PBE predicts that Pt has a C44 of 65.57 GPa. When it is measured, the C44 is 76.5 GPa (single crystal, 300 K).